First-principles data

formula	symmetry	system	theory	computed band gap [eV]	experiment
In2Al2PAs3	Cmm2	+1.5% biaxial strain parallel to (001)	DFT-LDA	0.68	-
NiCu9	Cm	uniaxial strain ε = -3% along [001]	DFT (PBEsol)	0.00	unstrained Cu0.9Ni0.1 (alloy): band gap 0 eV (metallic, no gap)
LiH3O2	C2/m	-1.5% biaxial strain parallel to (001)	DFT-LDA	4.88	-
MnPd2	Cmcm	on the lattice of MnFe2	PBEsol+DMFT	0.00	-